[r²SCAN] Mg2FeIr5Si2 (space group P4/mbm): volume = 14.7 Å³/atom
[r²SCAN] Pd4PtCu4 (space group No. 139): volume = 13.6 Å³/atom
[r2SCAN+U+rVV10] molybdenum(III) iodide (space group No. 193): volume = 37.5 Å³/atom
[r2SCAN+rVV10] Fr2SnPo3 (space group C2/m): volume = 49.2 Å³/atom